First-principles data

[r2SCAN on HSE06 geometries] aluminum nitride (AlN), substitutional palladium impurity at the aluminum site (Pd_Al), charge +2, spin 1/2, about Cs symmetry, nucleus: Al with 4 N at 1.86 to 1.94 Å, 3.14 Å from the atom with the most spin, mean of 4 alike: ²⁷Al quadrupolar coupling constant = 7.26 MHz, Voronoi spin population of the atom = 0.000 electrons
[r2SCAN on HSE06 geometries] sapphire (aluminum oxide), germanium–silicon complex (Ge_Al–Si_Al), charge -1, spin 1/2, about C3 symmetry, nucleus: Al with 6 O at 1.87 to 2.07 Å, 2.87 Å from the atom with the most spin (remark: this charge is never the stable one): ²⁷Al quadrupolar coupling constant = 3.50 MHz, Voronoi spin population of the atom = 0.065 electrons